- Si0.5Ge0.5(100)-2×1:H (one per dimer atom) after H→Cl exchange at 6.5 per nm², recoil ejection of GeCl from the surface, collective outward surface-normal recoil of 7.012 eV on GeCl, 2 Ge-Ge and 1 Ge-Si substrate bonds, Ge 2.05 Å below the highest atom, 1.22 nm² cell, 0 K, one trajectory: r²SCAN molecular dynamics atomic-sphere magnetic moment of the GeCl group at t = 171.88 fs 0.00 Bohr magnetons, atomic-sphere magnetic moment of the GeCl group at t = 215.6 fs 0.29 Bohr magnetons
- amorphous In-Zn oxide (In:Zn = 1:1), In atom (bonded to 4 O; 4.00 Å from the defect) at interstitial H (charge -1; as a hydroxyl; nearest metals In at 2.5 Å, In at 2.5 Å, In at 2.7 Å, Zn at 2.8 Å and In at 2.9 Å): r2SCAN (remark: such values missed their lab check, which had only other elements; a learned potential made the glass; it may ionize in a larger cell; metals trap two of the electrons, and in HSE06 such forms are almost never as stable as charge +1) ¹¹⁵In nuclear quadrupole coupling constant (C_Q) -285 MHz, electric field gradient asymmetry parameter 0.66
- R3m InGaZnO4 with B substituted for 6.25% of the In atoms (7.7×10²⁰ cm⁻³), Ga, Zn in separate layers, ordered array of neutral dopants, undoped-host r2SCAN cell, site point group 3m, SOC off: TASK on r²SCAN geometries (remark: not checked against measurements; another form is close in energy, and other methods may prefer it) ΔE_VBM (doped minus undoped, host cores aligned) 0.024 eV, remaining spectral weight at the top of the valence band 97 %, percentage contribution of boron to the valence band maximum (VBM) 0.0 %, ΔEC on doping (host-core aligned) -0.006 eV, conduction-band-edge spectral weight after doping 96 %, B-projected weight of the conduction-band edge 0.3 %
- GaN, defect pair of In on the Ga site and Ca on the Ga site, charge +1, spin 1, about Cs symmetry, nucleus: N with 4 Ga at 1.93 to 1.95 Å, 2.89 Å from the atom with the most spin, mean of 2 alike: PBEsol on HSE06 geometries ¹⁴N isotropic hyperfine coupling constant 0.80 MHz, ¹⁴N dipolar HFCC A_dip (A∥ = A_iso + 2A_dip) 1.31 MHz, e²Qq/h (¹⁴N) 0.31 MHz, ∫(ρ↑ − ρ↓) dV over the atom's Voronoi cell 0.058 electrons
- TiO2 in I4_1/amd, no. 141, cleavage along the (101) plane, anatase, split between layers spaced 1.18 Å apart, with O as the outermost layer on each side: r2SCAN (remark: on a k-mesh that may miss the band edges) calculated bandgap at a rigid opening displacement of 1.05 Å 2.33 eV, calculated bandgap at a rigid opening displacement of 1.4 Å 2.31 eV, calculated bandgap at a rigid opening displacement of 1.9 Å 2.29 eV, calculated bandgap at a rigid opening displacement of 2.6 Å 2.28 eV, calculated bandgap at a rigid opening displacement of 3.6 Å 2.27 eV
- WSi2(112) surface reaction SiF4* → SiF3* + F* (tetragonal structure, Si-terminated slab, 9.6 at./nm² of preadsorbed F), cell cross-section 1.24 nm^2: harmonic transition-state theory on r²SCAN+rVV10//rev-vdW-DF2 (remark: the same calculation in rev-vdW-DF2 missed its lab check on clean surfaces' barriers; the surface itself rearranges; may include a further rebuilding of the surface) log10 of the rate constant of the forward reaction in s⁻¹ at 200 °C -13.3, log10 of the rate constant of the forward reaction in s⁻¹ at 300 °C -9.0, log10 of the rate constant of the forward reaction in s⁻¹ at 400 °C -6.0, log10 of the reactive sticking probability at 300 °C, assuming no blocking by the layer -20.9
- supported Mg6 cluster on low-cristobalite SiO2(101) covered with OSiMe3 at 2.4 groups/nm² and OH at 2.4 groups/nm², not reacted with the substrate: rev-vdW-DF2 (remark: the same calculation in r2SCAN+rVV10 missed its lab check; may include a change of the surface itself; an atom lies within the surface; rests on an intact structure that is metastable against reacting with the surface; the flat form isn't level) flat-lying to heaped or upright conversion energy -0.61 eV
- Al(N(CH3)2)2(ad) + RuCl4(ad) → Al(N(CH3)2)2Cl(ad) + RuCl3(ad) on RuAl(110) (Al/Ru-terminated): r²SCAN+rVV10//rev-vdW-DF2 (remark: the same calculation in rev-vdW-DF2 missed its lab check; the slab's lower magnetic state isn't used) activation energy relative to the separately adsorbed reactants 0.36 eV
- h-BN in P63/mmc, C on B's site next to O on N's site, at the measured lattice, charge 0, Cs symmetry, atom: the defect's O, with 2 B as neighbours: r2SCAN Einstein wavenumber ν̃_E in the stiffest direction with the remaining atoms held fixed 893 cm⁻¹, Einstein wavenumber along the intermediate principal axis (all other atoms fixed) 648 cm⁻¹, Einstein wavenumber along the softest principal axis (all other atoms fixed) 363 cm⁻¹
- Ge4SeS3 in P-1, no. 2, C on the Ge site, at the 2i position of the ordered alloy, a site surrounded by 2 S and 1 Se atoms at 2.47 Å on average: r²SCAN+rVV10 with HSE06 band edges (remark: a charge may not be stable) ZPL position for electron capture by a center of charge +1 0.88 eV
- clean W(110) surface, surface W atom (bonded to 10 W, and to O of the adsorbate; 0.1 Å above the adsorbate-free surface's top heavy atom; one of 3 alike) beside intact adsorbed Si(OEt)4, surface coverage 0.88 nm⁻²: PBEsol ΔSCF on r²SCAN+rVV10 geometries (remark: its lab check passed, but had no case like this; partly dissociated, with a bond stretched by over 18%; at best metastable, as a reacted form is lower) BE(W 4f7/2) relative to the Fermi edge with single-line experimental calibration 31.36 eV, W 4f7/2 CLS relative to the substrate component -0.03 eV
- bare (010) facet of the β polymorph of Ga2O3, ordered monolayer of the amine C6H7N (R-NH2 → RNH2*, R = phenyl), coverage 1.46 molecules nm⁻², 1 per surface cell: rev-vdW-DF2 average number of bonds anchoring the adsorbate to the surface 1 per molecule, bond distance between the adsorbate N and the surface Ga 2.06 Å
- Cu in Fm-3m, no. 225, random substitution of copper by tungsten, mean over directions with stationary atoms, 2.9 defects for every 100 sites of the host lattice: PBEsol + Kubo-Greenwood (remark: over 15% unsure, as the sampled cells differ) residual electrical resistivity 41.4 uOhm cm, ratio of residual resistivity ρ0 to defect content 14 μΩ cm per % of sites
- the reaction SiH3N(CH3)2* → SiH2N(CH3)2* + H* on Co/Si-terminated CoSi(100) precovered with 13.7 Si per nm², 1.17 nm² cell: RPBE//rev-vdW-DF2 energy barrier for the surface reaction from the adsorbed initial state 0.83 eV, apparent activation energy relative to the gas-phase reactant 0.79 eV
- m-ZrO2, Pd on the Zr site, N↑ − N↓ equivalent to 1 μB at q = -1 and 0 μB at q = -2, higher-lying local minimum at q = -2: DD-r²SCAN (remark: a lower electronic state was found; such values missed their lab check) photon energy of vertical emission on electron capture at charge -1, if radiative 1.33 eV, vertical excitation energy from the defect level to the CBM, initial charge state -2 3.46 eV
- gas-phase abstraction Ru(chd)(CO)3 + Br → Ru(cyclo[CH2CHCHCHCHCH])(CO)3 + HBr, chd: 1,3-cyclohexadiene: transition-state theory with Eckart tunneling on ωB97M-V//ωB97X-D3(BJ) (remark: not checked against measurements; overstated, as the saddle lies below the reactants) log10 of the per-collision reaction probability at 100 °C in the high-pressure limit -2.1, log10 of the per-collision reaction probability at 200 °C in the high-pressure limit -2.2, log10 of the per-collision reaction probability at 300 °C in the high-pressure limit -2.2, log10 of the per-collision reaction probability at 400 °C in the high-pressure limit -2.2